Calculated properties

We ran HSE06@PBE on GeSi13 (Cm) ([010] axis strained by +1.6%, remaining dimensions unchanged) and found that its calculated minimum direct band gap is 1.355 eV. As measured, unstrained Al2SiO5 (kyanite, P-1) has a band gap of 9.4 eV (300 K, normal-incidence specular reflectance). When kyanite (Al2SiO5) (biaxially strained by +1% in the (001) plane) is calculated with HSE (remark: doubtful: a label or description may not fit the structure that was computed), the calculated minimum direct band gap is 7.675 eV. We ran evGW0@r2SCAN on C5H8Te3 (C2/c) (at 6 GPa) and found that its calculated minimum direct band gap is 0.984 eV. We ran HSE on Nb2Fe3Sn2 (R3m) and found that its calculated minimum direct band gap is 1.444 eV. When C3HClTe3 (P21/c) (at 4 GPa) is calculated with DFT-LDA, the calculated minimum direct band gap is 0.917 eV. When ZnHgSSe (R3m) is calculated with GGA-PBEsol, the calculated minimum direct band gap is 0.171 eV. We ran r2SCANh on CaHfPb2O6 (calcium hafnium lead oxide) (P4mm) (cell parameters taken from BaHfPb2O6) and found that its calculated minimum direct band gap is 2.780 eV. When Mg2HfZrN4 (P2/m) is calculated with HSE, the calculated minimum direct band gap is 2.123 eV, the directionally averaged hole effective mass (harmonic mean) is 0.464 m₀, the shear modulus (VRH average) is 138.9 GPa, the Hill Young's modulus E_H is 337.1 GPa, the Poisson's ratio ν_H in the Hill approximation is 0.213 and the longitudinal acoustic velocity (polycrystalline average) is 7.440 km s⁻¹.